Compound & Space group & Case & Method & Formation enthalpy [eV atom⁻¹] & measured \\
\hline
copper silicide CuSi$_2$ & Fm$\bar{3}$m, cubic & no spin & DFT (r2SCAN) & 0.3 & - \\
LiSiBS4 & I-4 & - & DFT (r2SCAN) & -0.8 & - \\
Li2LaScCd2Sb2As2 & P-3m1 & - & DFT (PBEsol) & -0.7 & - \\
B2 MoW & - & - & DFT (r2SCAN) & 0.0 & - \\
HfGeBr4Cl2 & Cm & - & DFT (r2SCAN) & -1.3 & - \\
VO & P-6m2 & - & r²SCAN+U & -1.8 & VO (Fm-3m): formation enthalpy -100 kcal/mol, or -2.17 eV/atom (298 K) \\
GaAgTeS & Cc, monoclinic & - & DFT (r2SCAN) & -0.5 & - \\
2H-SnS$_2$ & P$\bar{3}$m1, trigonal & - & r²SCAN+rVV10 & -0.5 & formation enthalpy -154 kJ/mol (298 K) \\